1. Si2C (P42/ncm), temperature: 300, carriers: holes, doping: 19: r2SCAN 1/τ_POP (holes, pure crystal, 300 K) 1.1 per ps, high-frequency dielectric constant used as input to AMSET 9.2, total (electronic + ionic) dielectric constant passed to AMSET 10.8, effective polar phonon frequency in energy units 91 meV, longitudinal modulus used as AMSET input 293 GPa